We ran rVV10 on orthorhombic Bi2S2BrI in Pmm2 (at the lattice parameters of Lu2S2BrI) and found that its computed band gap is 1.40 eV. We ran HSE on hexagonal intermetallic IrRu3 in P63/mmc and found that its computed band gap is 0.00 eV. We ran vdW-DF2 on tetragonal Si7C in I-42m (at a pressure of 5 GPa) and found that its computed band gap is 0.77 eV. When monoclinic B3PAsSb in Cm (+1.6% axial strain along [100] at fixed cross-section) is calculated with DD-RSH-CAM, the computed band gap is 1.16 eV. When monoclinic Ca4TeSI2 in P2/m (at the lattice parameters of Ba4TeSI2) is calculated with HSE, the computed band gap is 0.00 eV. We ran DD-r²SCANH on rhombohedral sodium strontium cesium chloride NaSr2CsCl6 in R3 and found that its computed band gap is 8.60 eV. We ran GGA-PBEsol on ZnInAsSe in R3m (remark: doubtful: the gap is so narrow that the bands may be crossed or inverted) and found that its computed band gap is 0.07 eV. We ran HSE on BaNiGe in P4/nmm (on the lattice of CaNiGe) and found that its computed band gap is 0.00 eV.